Calculated properties

monoclinic LaTlInAsSe₄ in P2/m, monoclinic was studied in PET-MAD-S 1.6 (machine-learned potential), where its B_0 equals 39 GPa.